Calculations on SnIn2Te in Cmcm with r2SCAN+rVV10 yield a K_0 of 44 GPa.

Calculations on the (10-11) facet of Al2BaGe2 in P-3m1 with RPBE yield an O adsorption energy (RPBE) of -0.331 eV.